Calculated properties

Crystal & Case & Functional & Remark & E$_{bind}$ vs. free atom (> 0 if bound) [eV] \\
\hline
individual Mo adatom on the (2×1) reconstruction of Si(100) with all dimer atoms singly Cl-terminated & allowing chemical reaction with the surface & rev-vdW-DF2 & the same calculation in r2SCAN+rVV10 missed its lab check; an atom lies within the surface; it reacts with the surface, and a lower structure may well be missing & 3.75 \\